With LAK ΔSCF on r²SCAN geometries, we obtain for an In atom (neighbours O at 2.12, 2.15, 2.16, 2.24, 2.29 and 2.32 Å; nearest metal Ga at 3.02 Å; 2.46 Å from the defect) at interstitial H (charge +1; as a hydroxyl; nearest metals Zn at 2.4 Å, In at 2.5 Å, In at 2.8 Å, Ga at 2.9 Å and Zn at 2.9 Å) in amorphous indium gallium zinc oxide with an atomic ratio of In:Ga:Zn = 1:3:2 (remark: not checked against measurements; a learned potential made the glass; without the cell's charged background, about 0.2 eV higher per unit of positive charge) an In 3d chemical shift in binding energy, referenced to the average of all In sites in the defect-free film of 0.27 eV.
Calculations on the reaction CH3CH* → CH3C* + H* on Mo(111) with harmonic transition-state theory on RPBE//rev-vdW-DF2 yield a 200 °C forward rate constant, log10(k/s⁻¹) of 8.9, a 300 °C forward rate constant, log10(k/s⁻¹) of 9.5, a 400 °C forward rate constant, log10(k/s⁻¹) of 9.9 and a log10 of the reverse rate constant in s⁻¹ at 300 °C, per site at unit coverages of 5.8.
With DD-RSH-CAM, we obtain for the Re(Zr) defect in tetragonal zirconium(IV) oxide a q_max (stable charge states) of 3 e and a lowest value of q among the stable charge states of -1 e.
With LDA on PBEsol geometries, we obtain for randomly distributed substitutional Al on Ru sites in Ru (elemental ruthenium) (space group #194) (defect-to-lattice-site ratio 12.0:100) a DOS at EF of 0.85 states/(eV atom).
Calculations on one Co atom on free-standing graphene with a six-atom hole (one ring) whose 6 rim atoms are replaced by O (at the transition state for passing through) with r²SCAN+rVV10 yield a normal distance to the central plane of the 2D layer of 0.47 Å, a QTAIM charge of Co of 0.91 e, a site-projected moment of Co (Hirshfeld scheme) of 0.98 μ_B, a total spin moment of the cell of 1 μ_B, a d_min(Co–O) of 1.66 Å and a d_min(Co–C) of 1.80 Å.
Calculations on HfCp2Cl2 adsorbed on β-Si3N4(0001) with 6.0 F and 6.0 NH per nm² (0.67 intact molecules per nm²) with HSE06-D3//r²SCAN+rVV10 (remark: not checked against measurements) yield an adsorbate binding energy Eb (more negative = stronger binding) of -0.82 eV.
With PBE0-D3(BJ)//ωB97X-D3(BJ), we obtain for gaseous HBr (name: hydrogen bromide) an ionisation energy (vertical) of 11.52 eV.
With harmonic transition-state theory on r²SCAN+rVV10//rev-vdW-DF2, we obtain for the elementary step CCCHCHCHO* + O* → CCCHCCHO* + OH* on Cu(111) (remark: the same calculation in rev-vdW-DF2 missed its lab check on barriers) a log10 of the forward rate constant in site⁻¹ s⁻¹ at 200 °C and unit coverages of 6.0, a log10 of the forward rate constant in site⁻¹ s⁻¹ at 300 °C and unit coverages of 7.2, a log10 of the forward rate constant in site⁻¹ s⁻¹ at 400 °C and unit coverages of 8.0 and a log10 of the reverse rate constant in s⁻¹ at 300 °C, per site at unit coverages of 4.1.
Calculations on the elementary step CH3N(C)CH2* + O* → CH3N(C)CH* + OH* on W(110) with harmonic transition-state theory on RPBE//rev-vdW-DF2 yield a log10 of the forward rate constant in site⁻¹ s⁻¹ at 200 °C and unit coverages of -2.9, a log10 of the forward rate constant in site⁻¹ s⁻¹ at 300 °C and unit coverages of -0.1, a log10 of the forward rate constant in site⁻¹ s⁻¹ at 400 °C and unit coverages of 1.9 and a log10 of the reverse rate constant in s⁻¹ at 300 °C, per site at unit coverages of 7.4.
With RPBE ΔSCF on r²SCAN+rVV10 geometries, we obtain for a surface Si atom (bonded to 3 Co and 3 Si, and to O of the adsorbate; level with the adsorbate-free surface's top heavy atom) beside reacted H2O2 (split into OH (on Si) and OH (on Co and Si)) on clean Si-Co-Si trilayer-terminated CoSi2(111) (coverage 0.91 × 10¹⁴ cm⁻²) (remark: its lab check passed, but had no case like this; other products may be lower) an EB(Si 2p3/2) (EF = 0, calibrated to one experimental line) of 99.65 eV and an EB(Si 2p3/2) − EB(substrate Si 2p3/2) of 0.16 eV.
Calculations on the reaction TaI2* + H* → TaI* + HI* on Al-terminated Al3Ta(110) with optB88-vdW//rev-vdW-DF2 (remark: this method puts whole depositions too far uphill) yield a ΔEr (each adsorbed species calculated separately) of 1.92 eV.
With detailed balance with unit sticking on RPBE//rev-vdW-DF2, we obtain for the Al-terminated γ-TiAl(110) surface with adsorbed Al(CH3CH(CH2)CH3)I2 (remark: the same calculation in rev-vdW-DF2 missed its lab check on binding energies; some starts fell apart, so it may be short-lived) a log10 of the thermal desorption rate constant k_des in s⁻¹ at 200 °C of 9.9, a log10 of the thermal desorption rate constant k_des in s⁻¹ at 300 °C of 11.3 and a log10 of the thermal desorption rate constant k_des in s⁻¹ at 400 °C of 12.3.
With RPBE//rev-vdW-DF2, we obtain for SiI3* decomposition to SiI2* + I* on the Si termination of C49-TiSi2(021) in the a < c < b cell setting (remark: not checked against measurements; the surface itself rearranges; an adsorbate has partly split) a ΔEr (each adsorbed species calculated separately) of -0.76 eV.
Calculations on an In atom (neighbours O at 2.12, 2.14, 2.15, 2.21, 2.22 and 2.35 Å; nearest metal Ga at 2.90 Å) in amorphous indium gallium zinc oxide with an atomic ratio of In:Ga:Zn = 3:1:1 (quenched, defect-free, sample ID 1) with r²SCAN ΔSCF (remark: not checked against measurements; a learned potential made the glass) yield an In 3d chemical shift in binding energy, referenced to the average of all In sites in the defect-free film of 0.14 eV.
Calculations on a Ga atom (bonded to 4 O at 1.83 to 1.92 Å) in amorphous InGaZnO4 generated with a cooling rate of 3 K/ps (quenched, defect-free, sample ID 8) with LAK on r²SCAN geometries (remark: such values missed their lab check; a learned potential made the glass) yield a C_Q(⁷¹Ga) of 13.2 MHz.
Calculations on an O atom (bonded to 2 In and 2 Zn; 2.98 Å from the defect) at interstitial H (charge -1; as a hydroxyl; nearest metals Zn at 2.3 Å, In at 2.5 Å, In at 2.6 Å, In at 2.6 Å and In at 2.8 Å) in amorphous indium gallium zinc oxide with an atomic ratio of In:Ga:Zn = 4:1:1 with r²SCAN (remark: not checked against measurements; a learned potential made the glass; it may ionize in a larger cell; metals trap two of the electrons, and in HSE06 such forms are almost never as stable as charge +1; without the cell's charged background, about 0.2 eV higher per unit of positive charge; with the core hole its sign may differ) yield an initial-state O 1s core-level shift (CLS) from the mean O binding energy in the defect-free film of -0.19 eV and an initial-state O 1s core-level shift (CLS) from the same atom's binding energy in the pristine structure of 0.25 eV.